DFT results

Calculations on Cd5PbTe6 (C2/m) with PET-MAD-S 1.6 (machine-learned potential) yield a softest optical mode frequency at q = 0 (negative if unstable) of 19.15 cm⁻¹.